DFT results

- Cr3MnAl2 in P4mm, no spin: r2SCAN formation energy 0.02 eV per atom
- GeSb2Se4 in R-3m: r2SCAN+D4 formation energy -0.24 eV per atom
- MnCuCl3 in Pnma, No. 62: r2SCAN+U+rVV10 formation energy -1.16 eV per atom
- Bi5CsS8 in C2/m, No. 12: HSE06 formation energy -0.49 eV per atom